Formula; Space group; System; Method; Remark; Result
rhombohedral Co2Sn3Te3; No. 148; (11-20) surface plane, top layer Te, then Sn3Te2; r²SCAN; -; WF 4.57 eV
tetragonal ordered Cd0.25Zn0.75Se; No. 115; vacant cadmium site; r²SCAN+rVV10 with HSE06 band edges; -; "number of unpaired spins in charge state +2 0.00; number of unpaired spins in charge state -1 1; number of unpaired spins in charge state -2 0.00"
tetragonal Cu3VO4; No. 121; -; r²SCAN; -; V/N 11.5 Å3/atom
tetragonal ordered Hg0.4Cd0.6Se0.2S0.8; No. 119; vacant sulfur site, Wyckoff 4f, x = 0, y = 0.5, z = 0.65, most favourable chemical potentials for this defect; r²SCAN+rVV10 with HSE06 band edges; further charges may be stable; formation energy with the Fermi level at midgap 1.16 eV
tetragonal Zr2NiPdCu2In2; No. 115; (001) surface plane, top layer half a plane of PdCu, then ZrIn; r²SCAN; -; directionally averaged tensile surface stress 2.0 N/m
hexagonal SrHfSi3O9; No. 188; nitrogen-for-oxygen substitution, 6k site at (0.42, 0.29, 0.25), growth conditions most favorable to the defect; r²SCAN with HSE06 band edges; further charges may be stable; formation energy with the Fermi level at midgap 1.85 eV
wurtzite BeO; P63mc; B on Be's site next to interstitial H; HSE; -; "net spin moment at charge +2 0 Bohr magnetons; net spin moment at charge 0 0 Bohr magnetons; net spin moment at charge -2 0 Bohr magnetons"
trigonal BiB2O4F; No. 145; (10-10) surface plane, top layer O, then BiF (out of BiF2) and B, from the bulk band edges; r²SCAN; -; ionization potential (IP) 7.71 eV